Calculated properties

According to r2SCAN+rVV10, the Ni(111) surface carrying 14.4 adsorbed sulfur atoms per nm², with no termination before adsorption (cell area 0.62 nm²) (remark: a rebuilt layer, which a real surface needn't reach; from a provisional projection; its electronic state is in doubt) has an ICOHP averaged over the remaining back bonds to Ni after the modification step, for a lifted surface Ni bonded to 3 of the added S atoms of -0.66 eV.